Computed values

Task: estimate the r2SCAN result for Sr2RhMnN [P4/mmm].
Answer: bulk modulus B 62 GPa

Q: What does rev-vdW-DF2 give for Ta2RhPt [#65]?
A: The volume is 15.9 Å³ per atom.

Q: What does LDA give for Ba2RuHgN [#123]?
A: The volume is 23.9 Å³ per atom.

Task: estimate the r2SCAN result for Hf4Ti2SiGe3 [Amm2] (+1.2% uniaxial strain along [100]).
Answer: density of electronic states g(E) within roughly 0.2 eV on either side of the Fermi level 0.747 states/eV per atom, strain energy E_s 1.538 meV atom⁻¹ and axial stress under uniaxial loading (tensile positive) 2.182 GPa

Task: estimate the HSE06 result for Ca2GaO3Br [P4/nmm] (at 9 GPa).
Answer: theoretical minimum direct energy gap 5.452 eV

Task: estimate the LAK result for In3BiTe2 [#139].
Answer: density of electronic states g(E) within roughly 0.2 eV on either side of the Fermi level 0.395 states/eV per atom

Q: What does PBEsol give for InPbSb [#186] (-3% biaxial strain parallel to (0001))?
A: The density of electronic states g(E) within roughly 0.2 eV on either side of the Fermi level is 0.436 states/eV per atom, the strain energy E_s is 11.16 meV atom⁻¹ and the ⟨σ_∥⟩ (tension positive) is -1.950 GPa.

Task: estimate the r2SCAN result for AgNi2Sn4 [#166].
Answer: crystal density 8.358 g/cm3, average nearest-neighbour interatomic distance 2.638 Å, lattice parameter a 4.237 Å, unit-cell edge length c 26.84 Å and mean bond length between the Ni site and its 8 nearest neighbours 2.657 Å